First-principles data

Within HSE06, CaBi2O6 [P42/mnm] is found to have a computed band gap of 0.94 eV.
Within HSE06, Sr3Li2B26 [Pbam, no. 55] is found to have a computed band gap of 0.88 eV.